At the PBEsol level, the (10-10) surface of NiAg (space group R-3m) (3.9 Å film) shows a computed band gap E_g of 0.00 eV. According to r2SCAN+rVV10, an isolated sheet of orthorhombic BP (space group Fmm2) (2 layers) has an E_vac − E_VBM of 5.10 eV. According to PBEsol, a (001)-oriented FeB-type TiSi surface (space group Pnma) (5.0 Å film) has an electronic density of states near the Fermi level (within about 0.2 eV) of 1.213 states/eV per atom. At the PBEsol level, a thin (0001)-oriented layer of NbSi2 (about 9 Å thick, with Mo for the outermost Nb) shows an electronic density of states near the Fermi level (within about 0.2 eV) of 0.640 states/eV per atom.